Computed values

r²SCAN+U predicts that monoclinic CrMgCaO$_{4}$F (C2/c) has a V$_{zz}$ at the Ca nucleus of 5.17 ×10²¹ V/m², a (V$_{xx}$ − V$_{yy}$)/V$_{zz}$ at the Ca site of 0.02, a magnitude of the Ca quadrupole coupling constant of 5.10 MHz, a highest nuclear quadrupole resonance frequency of calcium of 1.09 MHz, a V$_{zz}$ at the Mg nucleus of -1.33 ×10²¹ V/m² and a (V$_{xx}$ − V$_{yy}$)/V$_{zz}$ at the Mg site of 0.22. r²SCAN gives monoclinic Au$_{4}$Ag$_{3}$Mg$_{2}$ (C2/m) a V$_{zz}$ at the Mg nucleus of 0.47 ×10²¹ V/m², a (V$_{xx}$ − V$_{yy}$)/V$_{zz}$ at the Mg site of 0.34, a magnitude of the Mg quadrupole coupling constant of 2.26 MHz and a highest nuclear quadrupole resonance frequency of magnesium of 0.663 MHz. r²SCAN gives YCr2C2 (Fddd) a V$_{zz}$ at the C nucleus of -1.85 ×10²¹ V/m² and a (V$_{xx}$ − V$_{yy}$)/V$_{zz}$ at the C site of 0.59. r²SCAN gives tetragonal GaCd$_{2}$AgS$_{4}$ (I$\bar{4}$2m) a V$_{zz}$ at the Ag nucleus of 6.32 ×10²¹ V/m², a (V$_{xx}$ − V$_{yy}$)/V$_{zz}$ at the Ag site of 0.00, a V$_{zz}$ at the Cd nucleus of -0.23 ×10²¹ V/m², a (V$_{xx}$ − V$_{yy}$)/V$_{zz}$ at the Cd site of 0.00, a V$_{zz}$ at the Ga nucleus of 0.08 ×10²¹ V/m² and a (V$_{xx}$ − V$_{yy}$)/V$_{zz}$ at the Ga site of 0.00. r²SCAN predicts that GdRhSi (Pnma) has a V$_{zz}$ at the Gd nucleus of 6.98 ×10²¹ V/m², a (V$_{xx}$ − V$_{yy}$)/V$_{zz}$ at the Gd site of 0.30, a magnitude of the Gd quadrupole coupling constant of 214 MHz, a highest nuclear quadrupole resonance frequency of gadolinium of 109 MHz, a V$_{zz}$ at the Rh nucleus of 4.34 ×10²¹ V/m² and a (V$_{xx}$ − V$_{yy}$)/V$_{zz}$ at the Rh site of 0.37. r²SCAN+rVV10 gives hexagonal AgLa$_{3}$SiTe$_{7}$ (P6$_{3}$) a V$_{zz}$ at the Ag nucleus of 14.7 ×10²¹ V/m², a (V$_{xx}$ − V$_{yy}$)/V$_{zz}$ at the Ag site of 0.00, a V$_{zz}$ at the La nucleus of -5.29 ×10²¹ V/m², a (V$_{xx}$ − V$_{yy}$)/V$_{zz}$ at the La site of 0.83, a magnitude of the La quadrupole coupling constant of 26.3 MHz and a highest nuclear quadrupole resonance frequency of lanthanum of 5.22 MHz. r²SCAN predicts that Mg4ZnIn7 (P-3m1) has a V$_{zz}$ at the Zn nucleus of -3.75 ×10²¹ V/m², a (V$_{xx}$ − V$_{yy}$)/V$_{zz}$ at the Zn site of 0.00, a magnitude of the Zn quadrupole coupling constant of 11.1 MHz and a highest nuclear quadrupole resonance frequency of zinc of 3.32 MHz. r²SCAN predicts that hexagonal PtSc$_{6}$As$_{2}$ (P$\bar{6}$2m) has a V$_{zz}$ at the As nucleus of 0.13 ×10²¹ V/m², a (V$_{xx}$ − V$_{yy}$)/V$_{zz}$ at the As site of 0.00, a magnitude of the As quadrupole coupling constant of 1.01 MHz and a highest nuclear quadrupole resonance frequency of arsenic of 0.507 MHz. r²SCAN gives orthorhombic Ir$_{3}$Co$_{3}$Nb$_{2}$ (Pmmm) a V$_{zz}$ at the Nb nucleus of -2.01 ×10²¹ V/m², a (V$_{xx}$ − V$_{yy}$)/V$_{zz}$ at the Nb site of 0.92, a magnitude of the Nb quadrupole coupling constant of 15.6 MHz and a highest nuclear quadrupole resonance frequency of niobium of 2.41 MHz. r²SCAN predicts that orthorhombic CrCeB$_{4}$ (Pbam) has a V$_{zz}$ at the Cr nucleus of 1.87 ×10²¹ V/m², a (V$_{xx}$ − V$_{yy}$)/V$_{zz}$ at the Cr site of 0.75, a magnitude of the Cr quadrupole coupling constant of 6.78 MHz and a highest nuclear quadrupole resonance frequency of chromium of 3.69 MHz. r²SCAN+U gives orthorhombic NiTeO$_{4}$ (Imma) a V$_{zz}$ at the Ni nucleus of 5.81 ×10²¹ V/m², a (V$_{xx}$ − V$_{yy}$)/V$_{zz}$ at the Ni site of 0.08, a magnitude of the Ni quadrupole coupling constant of 22.8 MHz, a highest nuclear quadrupole resonance frequency of nickel of 11.4 MHz, a V$_{zz}$ at the Te nucleus of -26.8 ×10²¹ V/m² and a (V$_{xx}$ − V$_{yy}$)/V$_{zz}$ at the Te site of 0.50. r²SCAN predicts that SrHgBe2F8 (C2/m) has a V$_{zz}$ at the Sr nucleus of -10.9 ×10²¹ V/m², a (V$_{xx}$ − V$_{yy}$)/V$_{zz}$ at the Sr site of 0.01, a magnitude of the Sr quadrupole coupling constant of 80.7 MHz, a highest nuclear quadrupole resonance frequency of strontium of 13.5 MHz, a V$_{zz}$ at the Be nucleus of 0.13 ×10²¹ V/m² and a (V$_{xx}$ − V$_{yy}$)/V$_{zz}$ at the Be site of 0.81. r²SCAN+rVV10 predicts that Tl3LaBr6 (P21/c) has a V$_{zz}$ at the La nucleus of -1.53 ×10²¹ V/m², a (V$_{xx}$ − V$_{yy}$)/V$_{zz}$ at the La site of 0.68, a magnitude of the La quadrupole coupling constant of 7.60 MHz and a highest nuclear quadrupole resonance frequency of lanthanum of 1.55 MHz. r²SCAN gives rhombohedral Ni$_{17}$Zr$_{2}$ (R$\bar{3}$m) a V$_{zz}$ at the Zr nucleus of 3.87 ×10²¹ V/m², a (V$_{xx}$ − V$_{yy}$)/V$_{zz}$ at the Zr site of 0.00, a magnitude of the Zr quadrupole coupling constant of 16.5 MHz and a highest nuclear quadrupole resonance frequency of zirconium of 4.94 MHz. r²SCAN predicts that rhombohedral Mg$_{2}$BaLi$_{2}$Ge$_{2}$ (R$\bar{3}$m) has a V$_{zz}$ at the Ge nucleus of 2.73 ×10²¹ V/m², a (V$_{xx}$ − V$_{yy}$)/V$_{zz}$ at the Ge site of 0.00, a magnitude of the Ge quadrupole coupling constant of 12.9 MHz and a highest nuclear quadrupole resonance frequency of germanium of 2.16 MHz. r²SCAN predicts that monoclinic Zn$_{4}$Rh$_{2}$Ca$_{3}$ (C2/m) has a V$_{zz}$ at the Rh nucleus of 4.46 ×10²¹ V/m² and a (V$_{xx}$ − V$_{yy}$)/V$_{zz}$ at the Rh site of 0.02.